Zr6Ta2NbC2N7(01-15) slab (No. 166); r2SCAN; specific surface energy 2.2 J/m^2
LiAgSn2F10·2H2O(1-10) slab (No. 1); r2SCAN (remark: perhaps lowered by a distortion); specific surface energy 0.2 J/m^2
La2FeTiAsN3(102) slab (No. 129); r2SCAN; specific surface energy 1.1 J/m^2
Zr4MnSi (P4/mcc), (101) surface; r2SCAN; specific surface energy 1.8 J/m^2